Calculated properties

Q: What does r2SCAN give for Sb substituting for Ge (next to 4 Si) in SnSi2Ge3 in Pmn21 (8.33% Sb)?
A: The computed E_gap (HOMO-LUMO) is 0.000 eV.